Simulation summary

Within DFT (r2SCAN), La2InGaO6 (P2_1/c) (600 K) is found to have a frequency below which heat is carried (50%) of 57 cm-1 and a frequency below which heat is carried (90%) of 228 cm-1.